compound, space group, functional, result
CuTiTaO5, C2/m, HSE06, calculated bandgap 2.22 eV
RuPtP4, P2_1, r2SCAN+rVV10, ρ_calc 7.58 g/cc; energy above the convex hull of competing phases 76 meV per atom; atomization energy per atom 5.17 eV/atom
TlTi2O2, I4/mmm, r2SCAN, ρ_calc 7.51 g/cc; atomization energy per atom 5.37 eV/atom; total DOS at the Fermi energy 0.905 per eV per atom
CaRu2Se5, Pca2_1, r2SCAN, ρ_calc 6.53 g/cc; energy above the convex hull of competing phases 65 meV per atom; atomization energy per atom 4.32 eV/atom
ZnFe4GaO8, R3m, r2SCAN+U, maximum on-site magnetic moment 3.96 μ_B; μ0M 0.00 T; energy gain of the FM state over the most stable alternative spin configuration -9 meV per magnetic atom
AlCrO4F, P6_3/mmc, r2SCAN+rVV10, magnetic moment per atom 0.00 μB/atom
CaPtH6, P63mc, r2SCAN, B0 34 GPa
MoO, P2_1/m, r2SCAN, ρ_calc 7.63 g/cc; energy above the convex hull of competing phases 101 meV per atom; atomization energy per atom 5.72 eV/atom; total DOS at the Fermi energy 0.22 per eV per atom